HSE06 hybrid DFT predicts that a neutral Sr interstitial in Sr4N2BrI (R-3m) (32-atom cell, from the pure elements) (remark: doubtful: it includes the strain energy of another functional's geometry) has a defect formation energy of 5.34 eV.